With DFT-r2SCAN, we obtain for As substituting for Si at the Σ13 (510)[001] symmetric tilt grain boundary in diamond-cubic Si (most stable site, charge 0, one solute atom per 1.51 nm²) (remark: a carrier is delocalized, so it depends on the cell's size) a smallest As-Si spacing around the As solute of 2.37 Å, a QTAIM charge of the As solute of -1.17 e and a Voronoi atomic volume of segregated As of 21.5 Å^3.